Formula  Space group  System  Theory  Average electron effective mass [m_e]
Sn2SiGeO8  Pmmm, No. 47  +0.5% (001) biaxial strain  GGA-PBEsol  0.21